Crystal; System; Method; Remark; Result
the reaction O2* → 2 O* on Al/Ni-terminated NiAl(110); -; RPBE//rev-vdW-DF2; "it probably has a faster way to split; no saddle, as the path falls straight to the products; a reactant or product has no intact minimum"; energy of the proposed path's top relative to the gas-phase reactant -0.96 eV
the reaction RhCl(PF3)2* → RhCl(PF3)* + PF3* on Rh(111) precovered with 2.5 Cl per nm²; 1.57 nm² cell; r2SCAN+rVV10//rev-vdW-DF2; "the same calculation in rev-vdW-DF2 missed its lab check on clean surfaces' barriers; no saddle, as the path falls straight to the products; the slab's lower magnetic state isn't used; the top lies below the separated reactants or products"; energy of the proposed path's top relative to the gas-phase reactant -3.80 eV
the reaction MoO2Cl2* → MoO2Cl* + Cl* on Mo(110) precovered with 10.7 O per nm²; 1.12 nm² cell; rev-vdW-DF2; "this method missed its lab check on clean surfaces' barriers; the layer has a lower arrangement that the search missed; the barrier may be far too high, as the path may not begin at the reactant's lowest pose; the layer rearranges into a higher form than its reference, and a lower one may exist; no saddle was found on the path"; "energy of the proposed path's top relative to the gas-phase reactant -1.92 eV; energy of the proposed path's top less that on the clean surface, both relative to the gas 2.57 eV"
dissociation of adsorbed SiH₂Cl₂ into SiHCl₂* and H* on Si-terminated C54 TiSi₂(111); -; RPBE//rev-vdW-DF2; "no saddle, as the path falls straight to the products; the top lies below the separated reactants or products"; energy of the proposed path's top relative to the gas-phase reactant 0.23 eV
the reaction SiH2(CH3)2* → SiH(CH3)2* + H* on Ru(0001); -; optB88-vdW//rev-vdW-DF2; "the same calculation in rev-vdW-DF2 missed its lab check; it probably has a faster way to split; no saddle was found on the path; a reactant or product has no intact minimum"; energy of the proposed path's top relative to the gas-phase reactant -2.32 eV
dissociation of adsorbed O₂ into 2 O adatoms on the Si-terminated TaSi₂(10-12) surface; -; rev-vdW-DF2; "this method missed its lab check; it probably has a faster way to split; no saddle, as the path falls straight to the products; a reactant or product has no intact minimum"; energy of the proposed path's top relative to the gas-phase reactant -2.86 eV
decomposition of surface-bound Si₂H₆ to 2 surface-bound SiH₃ fragments on cobalt/silicon-terminated CoSi₂(110); -; RPBE//rev-vdW-DF2; "it probably has a faster way to split; no saddle was found on the path; a reactant or product has no intact minimum"; energy of the proposed path's top relative to the gas-phase reactant 0.15 eV
Si₂H₆* → SiH₃SiH₂* + H* on the Si-terminated Mo₅Si₃(110) surface; -; optB88-vdW//rev-vdW-DF2; "the same calculation in rev-vdW-DF2 missed its lab check; it probably has a faster way to split; no saddle, as the path falls straight to the products; a reactant or product has no intact minimum"; energy of the proposed path's top relative to the gas-phase reactant -1.25 eV